[r²SCAN] trigonal CuPtCsH6 in P312, #149: mean atomic volume = 13.7 Å^3/atom
[r²SCAN+rVV10] tetragonal Pd2SBr2 in I4_1/amd, #141: mean atomic volume = 28.6 Å^3/atom
[r²SCAN+rVV10] monoclinic Au2La6NS in P2_1/c, #14: mean atomic volume = 27.7 Å^3/atom
[r²SCAN] monoclinic Mn2Na2S3 in C2/c, #15: mean atomic volume = 21.1 Å^3/atom
[r²SCAN] Hf5ZrRu6 in Cmmm: mean atomic volume = 16.9 Å^3/atom
[r²SCAN+rVV10] triclinic C13H8Br3NO in P-1, #2: mean atomic volume = 12.1 Å^3/atom
[r²SCAN+rVV10] CuPuBr6 in C2/m: mean atomic volume = 30.3 Å^3/atom
[r²SCAN] monoclinic Sn4Ga in C2/m, #12: mean atomic volume = 26.0 Å^3/atom